DFT results

Calculations on the ZnMgSe (Zn fraction 0.5)/Ge heterojunction grown on Ge(110) with HSE06 + SOC yield a hole barrier from the first layer into the second of -1.933 eV, a theoretical first layer's gap of 2.866 eV and a theoretical second layer's gap of 0.716 eV. With HSE06, we obtain for Si(110)/MoSi2(001) heterointerface with N atoms occupying Si sites (at a coverage of 1.59 × 10¹⁴ atoms cm⁻²) (remark: another sort of site lies lower; the contact is strongly strained; the reference site may not be converged; a lone dopant may differ; an idealized interface; the same calculation in r2SCAN failed its lab check) a segregation energy (from the interior of Si) of -1.99 eV, a segregation energy (from the interior of MoSi2) of -4.48 eV and a partition energy (inside MoSi2 less inside Si) of 2.49 eV.